CoIrAl6 in #8
functional: r2SCAN
calculated band gap: 0.00 eV

RuAsSe in #4, Bi substituting for As (Bi(As)) (site 1 of 2), 1 in 12
functional: r2SCAN
substitution energy E_sub: 1.48 eV

AuSnInSe3 (1 1 0) in #63, 11.5 Å film
functional: HISS+SOC
calculated minimum direct band gap: 1.287 eV

ordered Hg0.5Zn0.5O in #166
functional: LDA
calculated band gap: 0.59 eV

Y2ScGaN4 in C2/m, neutral Y interstitial, 32-atom cell, from the pure elements
functional: PET-OMat-S (machine-learned potential)
formation enthalpy: 3.61 eV

Ca2Sc2Sb2P (1 0 0) in #139, 9.7 Å film
functional: PBEsol
surface energy: 0.67 J m-2

BiSb2GaTe6 in #1, freestanding sheet, 2 layers
functional: v2-sregTM
remark: doubtful
ionization potential: 5.21 eV

Sr4SnP in #123, neutral P-site vacancy (V(P)), 24-atom cell, from the pure elements
functional: r2SCAN+SOC
remark: doubtful: it includes the strain energy of another functional's geometry
formation enthalpy: 4.08 eV

niobium(IV) sulfide (NbS2) in #160, freestanding sheet, 1 layer
functional: rVV10
density of states within about 0.2 eV of the Fermi energy: 0.668 states/eV per atom

Ti2ZnAl3 in #194
functional: BEEF-vdW
remark: doubtful: it includes the strain energy of another functional's geometry
formation enthalpy: -0.33 eV/atom

Co8Sn in #139
functional: PBEsol
volume: 11.3 Å³/atom

Ca2Pd3Sn2 in #160
functional: r2SCAN
density of states within about 0.4 eV of the Fermi energy: 0.494 states/eV per atom

Mg2Pd4Sn3, (001) film, about 9 Å thick ({0001} on the underlying hexagonal axes), with Ga for the outermost Sn
functional: HSE06
work function Φ: 4.59 eV

Ir2CoZn, (100)-oriented film, about 9 Å thick
functional: PBEsol
remark: doubtful
lattice parameter a: 3.698 Å
b-axis lattice constant: 7.483 Å
mean nearest-neighbor separation: 2.559 Å
thickness between the outermost atoms: 7.640 Å

TaPd14Cu in P4/mmm
functional: r2SCAN
lattice parameter a: 5.546 Å
unit-cell edge length c: 7.718 Å

Zr2WMoS8 in #25, neutral F interstitial defect (F(i)), 24-atom cell
functional: r2SCAN+D3(BJ)
remark: doubtful: the cell, or its vacuum, may be too small for this result
density of states within about 0.4 eV of the Fermi energy: 0.490 states/eV per atom

Hf5S2Se6Te2 in P3m1, P substituting for Te (site 1 of 2), 1 in 6
functional: HSE06+D3(BJ)
density of states within about 0.4 eV of the Fermi energy: 0.077 states/eV per atom

ZrPt7Ge2 in #69, Fe substituting for Pt (Fe(Pt)) (10-fold site), 1 in 21
functional: vdW-DF2
density of states within about 0.4 eV of the Fermi energy: 0.355 states/eV per atom
spin polarization near the Fermi level: -14.47 %
net spin magnetic moment per cell: 1.557 μ_B
max. atomic spin moment ms: 1.827 μ_B

ZrPdIn2 in Cmcm
functional: LDA
calculated band gap: 0.00 eV

NbWMn4 in #164
functional: PET-OMat-S (machine-learned potential)
formation enthalpy: -0.16 eV/atom

YSc5S6 (0 1 0) in #12, 11.0 Å film
functional: AM05
remark: doubtful
density of states within about 0.2 eV of the Fermi energy: 0.421 states/eV per atom

BaAg2Sn2 in #139
functional: PBEsol+D3(BJ)
remark: doubtful: it includes the strain energy of another functional's geometry
formation enthalpy: -0.44 eV/atom

Ge8SiC in #44, neutral C-site vacancy (V(C)), 50-atom cell
functional: PBEsol
density of states within about 0.4 eV of the Fermi energy: 0.165 states/eV per atom

ZrFeNiSi2 (1 0 0) in #119, 7.4 Å film
functional: HSE06
calculated band gap: 0.00 eV

In15NiSe16 in #156
functional: optPBE-vdW
calculated HOMO-LUMO gap: 0.000 eV

NbRu2Al in Fm-3m, Bi substituting for Al, 1 in 8
functional: r2SCAN
lattice parameter a: 6.191 Å
mean dopant–neighbour distance over the 8 closest atoms: 2.748 Å
relative variation of the volume per atom: 1.812 %

HfS3 in P21/m, Sb substituting for S (site 3 of 3), 1 in 24
functional: HSE06+D3(BJ)
calculated largest eigenvalue gap in the neighborhood of the Fermi level: 0.553 eV
calculated HOMO-LUMO gap: 0.553 eV
net spin magnetic moment per cell: 1 μ_B
max. atomic spin moment ms: 0.313 μ_B
lab value: undoped HfS3 (ZrSe3 type, P21/m): optical gap 2.8 eV (optical absorption)

In5Al3P7As in #160, neutral In-site vacancy (V(In)) (site 2 of 5), 64-atom cell, from the pure elements
functional: PET-OMat-S (machine-learned potential)
formation enthalpy: 3.96 eV

Y3Ir2RhZn3 in #189
functional: LDA
density of states within about 0.4 eV of the Fermi energy: 0.492 states/eV per atom

ordered Mg0.5Cd0.5Se in #156, neutral Se-site vacancy (V(Se)) (site 6 of 6), 48-atom cell, from the pure elements
functional: LDA
remark: doubtful: it includes the strain energy of another functional's geometry
formation enthalpy: 4.23 eV

ScTaS4 in #10, freestanding sheet, 1 layer
functional: r2SCAN+D3(BJ)
ionization potential: 6.37 eV

Pt2Ni3B2 in #12
functional: HSE06
density of states within about 0.4 eV of the Fermi energy: 0.327 states/eV per atom